Computed values

[DFT-PBEsol] Ba3SnTe4 (Pm-3m): bulk elastic modulus = 34 GPa
[DFT-PBEsol] Na2MnO2 (P-3m1): formation enthalpy = -1.26 eV atom⁻¹